DFT results

formula & space group & functional & remark & result \\
\hline
VP2O7 & P21, no. 4 & r2SCAN+U & - & elastic constant C11 185 GPa; elastic constant C12 50.0 GPa; elastic constant C13 48.9 GPa; elastic constant C22 111 GPa; elastic constant C23 73.9 GPa; elastic constant C33 110 GPa \\
Zr4NiSi4 & C2/m, no. 12 & r2SCAN meta-GGA & - & elastic constant C46 -7.4 GPa \\
LiYCu2P2 & P-3m1, no. 164 & r2SCAN meta-GGA & - & elastic constant C11 236 GPa; elastic constant C12 61.8 GPa; elastic constant C13 40.7 GPa; elastic constant C33 128 GPa; elastic constant C44 52.1 GPa; elastic constant C14 -27.8 GPa \\
Ca3MgNi2 & C2/m, no. 12 & r2SCAN+rVV10 & elastically unstable & elastic constant C44 19.2 GPa; elastic constant C55 11.8 GPa; elastic constant C66 4.5 GPa; elastic constant C15 -4.2 GPa; elastic constant C25 -6.4 GPa; elastic constant C35 -5.8 GPa \\